DFT results

| Compound | Space group | Functional | Onset of direct absorption at 1 per μm [eV] | Computed onset above band gap [eV] | Onset of direct absorption at 10 per μm [eV] | Direct absorption at 589 nm [per μm] | Efficiency of an ideal solar cell 0.5 μm thick by direct absorption [%] |
|---|---|---|---|---|---|---|---|
| C3H11AlOSi | C2/c | r2SCAN+rVV10 shifted to the HSE06 gap | 6.90 | 0.29 | 7.30 | 0.00 | 0.0 |
| PoF4 | I41/amd | r2SCAN shifted to the HSE06 gap | 5.67 | 0.08 | 6.61 | 0.00 | 0.0 |
| Ba3NiTa2O9 | P-3m1, trigonal | r2SCAN+U shifted to the HSE06 gap | 5.21 | 0.27 | 5.45 | 0.00 | 0.0 |
| BaCoPaO5 | C2/c, monoclinic | r2SCAN+U shifted to the HSE06 gap | 3.03 | 0.03 | 3.56 | 0.00 | 3.4 |